Calculations on interstitial Ar in ZrO2 [Pca21] with r2SCAN (remark: this charge state isn't settled) yield a Bader charge of the Ar atom (defect charge +4) of -0.02 e.